DFT results

[MS-B86bl] V-Mo compound VMo in P4/nmm, tetragonal (remark: doubtful: it includes the strain energy of another functional's geometry): formation energy = -0.12 eV per atom
[LDA] SrMgPd5P2 in P4/mmm, neutral Mg interstitial, 36-atom cell: DOS near EF (about ±0.4 eV) = 0.298 states/eV per atom
[r2SCAN] titanium bismuth phosphide Ti6Bi2P, (10-10) film, about 12 Å thick, orientation given in the ordered crystal's axes, with scandium in place of the outermost titanium (remark: doubtful): E_vac − EF = 3.52 eV
[DD-r2SCANH] BaFe2F8 in C2, Cl substituting for F (site 2 of 4), 1 in 24: calculated largest gap near EF = 5.729 eV, calculated highest occupied to lowest unoccupied eigenvalue gap = 5.729 eV, total spin moment ms of the cell = 0.000 μB, highest spin magnetic moment among all atomic sites = 4.330 μB
[r2SCAN] GaAl4Sb5 in I-4m2: formation energy = -0.25 eV per atom
[PBEsol+D3] magnesium mercury selenide Mg2HgSe3 in Cc, monoclinic, Ag_Hg defect, site fraction 1/6: calculated largest gap near EF = 1.315 eV, calculated highest occupied to lowest unoccupied eigenvalue gap = 0.000 eV
[MACE-MPA-0 (machine-learned potential)] SrPdAl3 in I4mm, (100) surface, 13.0 Å film: γ_surf = 0.96 J m-2
[HSE06] Mg7In2 in P-31m, (11-20) surface, 5.5 Å film: calculated bandgap energy = 0.00 eV
[HSE06] Gd-Hg compound GdHg in Pm-3m, cubic, (110) surface, 13.1 Å thick layer (remark: doubtful: it includes the strain energy of another functional's geometry): γ_surf = 0.90 J m-2
[r2SCAN+D3(BJ)-ATM] MgVN2 in R-3m, (10-10) surface, 5.0 Å film: E_vac − EF = 3.74 eV
[PBEsol+D3(BJ)] alpha-magnesium sesquicarbide, (100) surface, 13.2 Å thick layer (remark: doubtful: it includes the strain energy of another functional's geometry): γ_surf = 1.73 J m-2
[SevenNet-0 (machine-learned potential)] Nb3VO8 in C2/m: volume per atom = 14.6 Å³ per atom
[LDA] CsRbY2Se4 in P-6m2, neutral Y vacancy, 32-atom cell (remark: doubtful): total spin moment ms of the cell = 1.024 μB
[HSE06] indium gallium aluminum nitride In3GaAl4N8 in P3m1, trigonal, Li_i[0] defect, 48-atom simulation cell (remark: doubtful): total spin moment ms of the cell = 0.500 μB, highest spin magnetic moment among all atomic sites = 0.031 μB
[HISS] Ba-Mg-Au-Zn compound BaMgAu2Zn2 in P-3m1, trigonal, (10-10) surface, 7.8 Å thick layer: E_vac − EF = 2.82 eV
[HSE06] Pu2SbP in P4/mmm, tetragonal: DOS near EF (about ±0.4 eV) = 0.562 states/eV per atom, degree of spin polarisation around EF = 91.75 %, highest spin magnetic moment among all atomic sites = 4.814 μB
[rev-vdW-DF2] TlCdF2Br in P4mm, sheet, 1 layer (remark: doubtful): conduction band minimum below the vacuum level = 2.16 eV
[HSE06] magnesium ruthenium oxide MgRuO4, (001) film, about 10 Å thick, orientation given in the ordered crystal's axes, with selenium in place of the outermost oxygen (remark: doubtful): calculated bandgap energy = 0.41 eV
[r2SCAN+SOC] Mn-Co compound MnCo3 in R-3m, rhombohedral, (0001) surface, 3.9 Å thick layer (remark: doubtful: it includes the strain energy of another functional's geometry): γ_surf = 1.67 J m-2
[r2SCAN] L12 MgPt3, Pt_Mg[0] defect, 32-atom cell, Pt-rich growth conditions (remark: doubtful): defect formation enthalpy ΔHf = -0.04 eV
[HSE06] CeSF (cerium fluorosulfide) in P4/nmm, tetragonal, (001) surface, 13.8 Å thick layer (remark: doubtful: the cells may be in different spin or electronic states, so their differences needn't come from the stated change): magnetic moment per atom = 0.33 Bohr magnetons per atom
[r2SCAN+SOC] AgAl6 in R-3m, Cd substituting for Ag, 1 in 4: DOS near EF (about ±0.4 eV) = 0.324 states/eV per atom
[r2SCAN] La-Pt-Au compound LaPt4Au8 in I4/mmm, tetragonal: formation energy = -0.31 eV per atom
[PBEsol] barium strontium rhodium hydride Ba3SrRh2H10 in Pmm2, orthorhombic (remark: doubtful): harmonic average of the effective mass of holes over crystal directions = 1.767 m_0